First-principles data

| Compound | System | Theory | Remark | Normal component of stress at 30% extension [GPa] |
|---|---|---|---|---|
| fcc Cu Σ5(210)[001] STGB (W on a host site at the boundary) | W at one atom per 0.14 nm² of GB, loading along the GB normal at 0 K, no Poisson relaxation, 30-site bicrystal cell, narrowest dimension 3.6 Å, GB separation 12 Å, strain from clean bicrystal length L<sub>0</sub>, σ > 0 in tension | PBEsol | not fully relaxed | 15.3 |